Computed values

Compound & Symmetry & System & Method & Remark & Result \\
\hline
Ca2Al2SiGeO8F2 & C2, no. 5 & - & optB86b-vdW & - & hole mass (harmonic mean over directions) 2.594 m_e \\
Hf2Ti2SnS10 & C2/m & sheet, 1 layer & r2SCAN+D3(BJ) & - & hole mass (harmonic mean over directions) 0.327 m_e \\
CsRbY2Se4 & P-6m2, no. 187 & - & PBEsol & - & hole mass (harmonic mean over directions) 0.584 m_e; shear modulus (Hill average) 23.27 GPa; Young's modulus (Hill average) 58.15 GPa; elastic constant C11 68.40 GPa; elastic constant C12 23.95 GPa \\
W2Se3Te & P2/m & sheet, 2 layers & TASK & - & hole mass (harmonic mean over directions) 0.912 m_e \\
Rb2KNaCu2As2 & Pm & - & PBEsol & - & hole mass (harmonic mean over directions) 1.587 m_e; shear modulus (Hill average) 8.51 GPa; Young's modulus (Hill average) 22.43 GPa; highest zone-centre vibration of the computed cell 284.7 cm⁻¹; energy of mixing from RbKCuAs and RbNaCuAs in the Ama2 structure -3.551 meV/atom; Poisson's ratio (Hill average) 0.318 \\
LuScTa2O8 & P2 & - & LMBJ & doubtful & hole mass (harmonic mean over directions) 2.563 m_e \\
Rb2NiCl5 & I4mm, no. 107 & - & r2SCAN & - & hole mass (harmonic mean over directions) 1.776 m_e; largest spin moment on one atom 0.853 μB \\
Cs5AuAs2 & R-3m, no. 166 & - & mBJ & - & hole mass (harmonic mean over directions) 0.922 m_e \\
W2Mo3S5Se5 & Cm, no. 8 & - & vdW-DF2 & - & hole mass (harmonic mean over directions) 0.850 m_e \\
CsHgInCl6 & P312 & - & PBEsol & doubtful & hole mass (harmonic mean over directions) 4.249 m_e \\
RbK3Te2Br8I4 & Pm & - & PBEsol & - & hole mass (harmonic mean over directions) 1.039 m_e; energy of mixing from K2TeBr4I2 and Rb2TeBr4I2 in the C2/m structure 0.821 meV/atom \\
SnSeCNF & Pnma, no. 62 & - & r2SCAN+rVV10 & doubtful & hole mass (harmonic mean over directions) 1.060 m_e \\
Al4P2AsSb & P3m1, no. 156 & - & r2SCAN & - & hole mass (harmonic mean over directions) 0.292 m_e \\
Sr2HfPbO6 & P21/c, no. 14 & - & r2SCAN & doubtful & hole mass (harmonic mean over directions) 1.113 m_e \\
KBa2BiO5 & Immm, no. 71 & - & r2SCAN & doubtful & hole mass (harmonic mean over directions) 1.856 m_e \\
SrPO3F & P21/c, no. 14 & - & PBEsol & - & hole mass (harmonic mean over directions) 6.369 m_e; shear modulus (Hill average) 30.45 GPa; Young's modulus (Hill average) 77.07 GPa; Poisson's ratio (Hill average) 0.266; longitudinal speed of sound in a polycrystal 5.021 km/s \\